Computed values

amorphous oxide of In and Zn in the atomic ratio 5:1, O atom (bonded to 3 In and 1 Zn; 3.86 Å from the defect) at interstitial H (charge +1; as a hydroxyl; nearest metals Zn at 2.5 Å, In at 2.6 Å, In at 2.7 Å, In at 2.9 Å and In at 3.1 Å) by LAK on r2SCAN geometries (remark: such values missed their lab check; a learned potential made the glass) => C_Q(¹⁷O) -2.89 MHz
lone Al adatom on stepped Ag(111) at the B step (triangular microfacet) by r2SCAN+rVV10 (remark: the adatom is metastable, as it's lower once it enters or rearranges the surface) => closest Ag contact distance at the base of the step 2.58 angstrom, atoms-in-molecules (Bader) charge at the step foot 0.90 e, magnitude of the Hirshfeld spin moment at the step's foot 0.00 μB
non-polar orthorhombic (Pbcn) ZrO2 with Sc on 3.12% of the cation sites and Cl on 1.56% of the anion sites, stress-free, one quasi-random Zr31ScO63Cl cell by r2SCAN (remark: not checked against measurements) => calculated E_gap (counting any defect levels) 4.67 eV
bare β-Si3N4(10-10), surface N atom (bonded to 3 Si; 2.0 Å below the adsorbate-free surface's top heavy atom; one of 2 alike) beside intact adsorbed acetic acid, coverage 0.76 per nm² by r2SCAN+rVV10 (remark: at best metastable, as a reacted form is lower; a bond of the surface opens) => smallest bond length d(N–Si) 1.76 angstrom, N-Si bond length (max) 1.79 angstrom
Si (Fd-3m), Ar_i at the 30° Shockley partial, Burgers vector 1/6⟨112⟩, line along ⟨110⟩, glide plane (111), core structure: glide set, with its core atoms paired along the line, one defect per 15.4 Å of line by r2SCAN (remark: this method missed its lab check) => binding energy to the dislocation in charge state 0 (positive = attractive) 4.19 eV
a-InGaZnO (In:Ga:Zn = 1:3:2), Zn atom (bonded to 5 O at 1.97 to 2.20 Å), quenched structure 6, no defects by r2SCAN (remark: such values missed their lab check; a learned potential made the glass) => nuclear quadrupole coupling constant C_Q of ⁶⁷Zn 15.6 MHz, EFG asymmetry parameter η 0.65
Ta (Im-3m), S_i center, in equilibrium with S2 at 1 bar, compound phases excluded by r2SCAN+rVV10 on rescaled r2SCAN geometries (remark: not checked against measurements; beyond the dilute limit, so only a formal value) => log10 of the equilibrium concentration of dissolved S in atoms per host atom at 100 °C 10.9, log10 of the equilibrium concentration of dissolved S in atoms per host atom at 400 °C 3.9, log10 of the equilibrium concentration of dissolved S in atoms per host atom at 800 °C 0.7
bare bixbyite Y2O3(111), surface Y atom (bonded to 5 O, and to F of the adsorbate; 1.2 Å below the adsorbate-free surface's top heavy atom) beside reacted hexafluoroacetylacetone (enol) (split into C5HF6O2 (on Y) and H (on O)), coverage 0.52 per nm² by HSE06 ΔSCF on r2SCAN+rVV10 geometries (remark: its lab check passed, but had no case like this; its calibration, in a metal, may not carry over; other products may be lower; less sure for a transition metal in a compound) => BE(Y 3d5/2) relative to E_vac of the surface prior to adsorption (single-line experimental calibration) 161.11 eV
zinc blende GaAs, W_i center, charge +2, spin 1, about C3v symmetry, nucleus: As with 4 Ga at 2.50 to 2.53 Å and 1 W at 2.78 Å, 2.78 Å from the atom with the most spin, mean of 3 alike by DD-PBE0 on HSE06 geometries (remark: the isotropic part lacks core polarization) => Fermi contact hyperfine constant of ⁷⁵As 0.09 MHz, ⁷⁵As dipolar hyperfine coupling A_dip (A∥ = A_iso + 2A_dip) 17.2 MHz
bare, unpassivated (10-10) AlN, C atom (in C4H12N2Sn; bonded to 3 H and N; C-N 1.44 Å; one of 2 alike) of reacted Sn(NMe2)4 (split into C4H12N2Sn (on Al and N), C2H6N (on Al and N) and C2H6N (on Al)), θ = 0.59 nm⁻² by r2SCAN+rVV10 (remark: other products may be lower) => smallest bond length d(C–H) 1.09 angstrom, C-H bond length (max) 1.11 angstrom, Δz above the uppermost heavy atom of the adsorbate-free surface 3.3 angstrom
layered hexagonal (held flat) AlN with Mg on 8.33% of the cation sites and Hf on 8.33% of the cation sites, clamped to the wurtzite phase's (0001) plane at -1% biaxial strain, one quasi-random Al40Mg4Hf4N48 cell by r2SCAN+rVV10 => crystal volume per cation-sublattice site 19.33 Å^3, c-to-a ratio 1.443, average in-plane normal stress, (σ_1 + σ_2)/2, tension positive -36.2 GPa
the gas-phase dissociation TeMe(NEt2)⁺ → Te(NEt2) + CH3⁺ by ωB97M-V//ωB97X-D3(BJ) (remark: not checked against measurements; the ion is at best metastable) => reaction energy for dissociation at 0 K 4.80 eV
monoclinic Ga2O3, (Ti_Ga–V_O) defect complex, 6 O around the Ga site (mean 2.00 Å) and 3 Ga around the O site (mean 1.87 Å), M = 1 μ_B for charge +2, 0 μ_B for charge +1, charge +2 in its metastable form by r2SCAN + one-dimensional multiphonon theory with HSE06 coupling (remark: one charge is never the lowest (negative U); the pair isn't bound at some charges; the host also self-traps holes; the repulsion is overstated; such values missed their lab check badly, and real capture can be far faster) => hole capture cross section by direct multiphonon emission at 300 K for the defect in charge state +1 1.9e-20 cm²
elementary step RhO(CH2CHCHCH2)* + * → RhO* + CH2CHCHCH2* on Rh(100) by RPBE//rev-vdW-DF2 (remark: this method puts whole depositions too far uphill) => reaction energy with each species adsorbed separately -0.07 eV
the gas-phase dissociative electron attachment e⁻ + NbPhF4 → NbF4 + Ph⁻ by r2SCAN-D4//ωB97X-D3(BJ) (remark: not checked against measurements) => thermochemical reaction threshold ΔE(0 K) 1.95 eV
Ir (Fm-3m), brittle cleavage along a (111) sheet of Sc solutes occupying Ir lattice sites, Sc areal density 3.91 nm⁻², i.e. 1 per 4 in-plane primitive cells, uncharged cell, interlayer spacing 2.22 Å at the cut by r2SCAN => energy per unit area to pull the two halves far apart without relaxation 5.159 J/m2
interstitial Si near the interface of SiO2 on Si(001) (model 3), 0.2 Å deep in a-SiO2 from interface 1, coordination 2 O + 2 Si (q = +2), 1 O + 2 Si (q = 0) by r2SCAN (remark: one site in one model; one charge is only metastable; the defect moves or rebonds away from this site; its depth differs with its charge; the same calculation in HSE06 missed its lab check) => thermodynamic transition level ε(+2/+1) relative to the Si valence band maximum -0.87 eV, thermodynamic transition level ε(+1/0) relative to the Si valence band maximum -0.07 eV
amorphous In-Ga oxide (In:Ga = 1:5), O atom (neighbours Ga at 1.81 Å (which has 4 O), Ga at 1.85 Å (4 O), In at 2.18 Å (5 O); 3.27 Å from the defect) at an O vacancy holding one H (charge +1; as H on metal; the missing O was bonded to 1 In and 2 Ga; nearest metals Ga at 1.6 Å, In at 2.3 Å, Ga at 2.7 Å, Ga at 2.9 Å and Ga at 3.2 Å) by r2SCAN ΔSCF (remark: not checked against measurements; a learned potential made the glass; includes a lasting rearrangement of the glass; without the cell's charged background, about 0.2 eV higher per unit of positive charge) => ΔBE(O 1s) relative to the O mean in the defect-free film -0.28 eV
RuO2 (P42/mnm), rutile-type, tension parallel to [100] (other stress components fully relaxed) by r2SCAN (remark: run without spin, though a magnetic state lies lower at the highest stress) => volume change at 1% tensile strain 0.1 %, volume change at 2.5% tensile strain 0.2 %, volume change at 5% tensile strain 0.3 %, volume change at 7.5% tensile strain 0.4 %, volume change at 10% tensile strain 0.6 %, volume change at 12.5% tensile strain 0.8 %
orthorhombic Hf0.5Zr0.5O2(100) film on an amorphous SiO2 substrate, O atom (bonded to 1 Hf at 1.92 Å and 1 Zr at 1.97 Å with an angle of 118°; 2.6 Å from the defect's centre; 0.4 Å into the orthorhombic Hf0.5Zr0.5O2 from the interface) at an O vacancy (charge -2; 3.0 Å into the orthorhombic Hf0.5Zr0.5O2 from the interface) in a stack by PBEsol ΔSCF on HSE06 geometries (remark: atoms' shifts narrowly missed their lab check; one small model of the interface; the alloy is an ordered stand-in) => O 1s XPS shift relative to the mean line of pristine orthorhombic Hf0.5Zr0.5O2 -1.26 eV, initial-state part of the O 1s CLS referenced to the defect-free o-Hf0.5Zr0.5O2 mean line -1.12 eV, final-state term of ΔE_B(O 1s) relative to the mean E_B inside defect-free orthorhombic Hf0.5Zr0.5O2 -0.14 eV
amorphous In-Ga oxide (In:Ga = 1:1), O atom (neighbours Ga at 1.94 Å (which has 4 O), Ga at 1.95 Å (4 O), Ga at 2.17 Å (5 O), In at 2.25 Å (5 O)), defect-free, quenched sample 8 by HSE06 ΔSCF on r2SCAN geometries (remark: not checked against measurements; a learned potential made the glass) => ΔBE(O 1s) relative to the O mean in the defect-free film 0.83 eV
SrF2 (Fm-3m), fluorite phase, (111)[11-2] shear deformation with the remaining strain components free to relax by r2SCAN (remark: past the first instability in r2SCAN) => lowest vibrational frequency of a small supercell strained 24.5% in shear (rigid translations removed, imaginary shown as negative) -1.28 THz, lowest vibrational frequency of a small supercell strained 28% in shear (rigid translations removed, imaginary shown as negative) -2.73 THz, lowest vibrational frequency of a small supercell strained 31.5% in shear (rigid translations removed, imaginary shown as negative) -3.33 THz
substrate-free TiO2 film (tetragonal rutile, P42/mnm) with (001) orientation and 10 layers of cations, (2×2) surface cell, 3 extra O in peroxide form per face per 84 Å² by r2SCAN on r2SCAN+rVV10 geometries (remark: not checked against measurements; these methods wrongly put other TiO2 phases below rutile) => relative energy (bulk P42/mnm rutile plus free O2 at 0 K taken as zero) 434.3 meV per cation
Ge(100)-(2×1) saturated with coadsorbed OH and H (one of each per dimer, OH in a same-side arrangement along the row), etch step (*Ge)2(*GeH)Ge(OH) + HF(g) + HF(g) → (*Ge)(*GeH)GeF(OH) + *GeH + HF(g) (HF breaking the Ge-Ge back bond, with a second HF as the proton's relay), at the Ge (initially O 1.80 Å, Ge 2.44/2.45/2.52 Å) where the 2.44 Å bond breaks, 1.28 nm² cell area by rev-vdW-DF2//r2SCAN+rVV10 (remark: r2SCAN+rVV10 missed its lab check on barriers; the relay never takes the proton) => forward barrier from the adsorbed state 1.87 eV, relative TS energy (separated reactants = 0) 0.24 eV, E_a,rev (from adsorbed products) 0.86 eV
(001) facet of monoclinic-phase HfO2, fluorinated to 7.6 bridging F per nm², C atom (bonded to 2 H and C) of intact adsorbed C2H4, θ = 0.95 nm⁻² by HSE06 ΔSCF on r2SCAN+rVV10 geometries (remark: not checked against measurements; one of several forms of this termination; the surface is metastable, as it has a lower form) => C 1s binding energy shift relative to C bonded to 2 H and C in gas-phase C2H4 -0.05 eV
Co (P63/mmc), [1-210]-oriented step edge, as found on vicinal surfaces inclined toward (10-10), on the (10-11) face, vicinal surface: (30-32), unreconstructed, step height: one layer, terrace width: 12.5 Å, terrace termination: short d_12, edge termination: lowest PBEsol energy, min. CN: 8 (Co) by PBEsol => drop in ledge energy per repeat length on geometry optimization 25 meV, number of missing neighbors within 2.92 Å per step period, in excess of those of the terraces 0.56, period along the step edge 2.45 angstrom, step height 1.87 angstrom
borophosphosilicate glass with three B and two P to 14 Si (modelled as Si28B6P4O75), reaction P=O + H2 → P(H)-OH of one molecule with one P=O bond, at one 1.45 Å bond picked as typical, with the attacked P bonded to O at 1.45, O at 1.56, O at 1.56 and O at 1.58 Å, and the double bond's O to 1 P by PBE0-D3(BJ) on r2SCAN+rVV10 geometries (remark: the same calculation in r2SCAN+rVV10 missed its lab check on reaction energies; the glass is a bond-switching model) => reaction energy ΔE referenced to the isolated molecule and the bare glass, negative if favorable 0.64 eV
Pd(111) slab, initially bare, with O surface coverage of 5.1 atoms per square nanometre, removal of one surface atom as PdO(g), 0.79 nm² slab cell by RPBE//r2SCAN+rVV10 (remark: not checked against measurements; a rebuilt layer, which a real surface needn't reach; an upper bound; its electronic state is in doubt; r2SCAN+rVV10's magnetism here may be an artefact) => ΔE_rem (minimum over sites found, any ligands supplied by the surface) 4.13 eV
4H-SiC, (S_C–H_i) defect complex, C(k) site, total magnetization 0 μ_B (q = +3) and 1 μ_B (q = +2) by HISS (remark: a lower electronic state was found; it has rearranged away from the named sites; one charge is never the lowest (negative U); the pair isn't bound at some charges; one vibration describes it poorly; such values missed their lab check) => Huang–Rhys factor on the q = +3 potential energy surface, starting from the q = +2 structure 24, effective vibrational quantum ħΩ at charge +3 along the generalized coordinate Q between charge states +3 and +2 129 meV, effective vibrational quantum ħΩ at charge +2 along the generalized coordinate Q between charge states +3 and +2 86 meV
a-InGaZnO (In:Ga:Zn = 3:1:2), O atom (bonded to 1 In and 2 Zn; 3.41 Å from the defect) at interstitial H (charge -1; as H on metal; nearest metals In at 1.9 Å, In at 2.0 Å, Zn at 2.3 Å, Zn at 2.8 Å and In at 3.2 Å) by r2SCAN (remark: not checked against measurements; a learned potential made the glass; usually not the lowest form at this charge; without the cell's charged background, about 0.2 eV higher per unit of positive charge; with the core hole its sign may differ) => initial-state O 1s binding energy relative to the average for oxygen in the defect-free film -0.39 eV, ΔE_B(O 1s, initial state) with respect to the same site in the defect-free cell -0.08 eV
GaN (P63mc), germanium on the gallium sublattice at a threading edge dislocation with b = 1/3⟨11-20⟩, Burgers vector 1/3⟨11-20⟩, line along [0001], glide plane (1-100), core structure: 8 ring, one defect per 10.4 Å of line by r2SCAN (remark: this method missed its lab check in Si; the clean core has a lower form, which was corrected for) => segregation energy to the dislocation with E_F at VBM + 0.5 eV, sign chosen so that positive means attraction 0.51 eV, segregation energy to the dislocation with E_F at VBM + 2.03 eV, sign chosen so that positive means attraction 1.69 eV
Mo–ligand bond breaking in Mo(N(CH3)2)3* to form Mo(N(CH3)2)2* and N(CH3)2* on the Si-terminated Mo5Si3(110) slab by harmonic transition-state theory on rev-vdW-DF2 (remark: this method missed its lab check on barriers) => log10 of the forward rate constant in s⁻¹ at 200 °C 11.4, log10 of the forward rate constant in s⁻¹ at 300 °C 11.6, log10 of the forward rate constant in s⁻¹ at 400 °C 11.7, log10 of the site-normalized backward rate constant in s⁻¹ at unit coverages, 300 °C 0.8